Computed values

1. MoC (molybdenum monocarbide) in No. 187, Cd_C: optB86b-vdW on r2SCAN geometries (remark: not checked against measurements) Cd impurity formation energy, referenced to bulk Cd and diamond 9.41 eV
2. TaSi2 in P6222, interstitial P, most stable site, P next to 4 Si and 4 Ta, P taken from PH3 with release of H2: r2SCAN+rVV10 on rescaled r2SCAN geometries (remark: not checked against measurements) heat of solution without zero-point correction 3.97 eV, ΔE_sol (with r2SCAN ZPE correction) 3.80 eV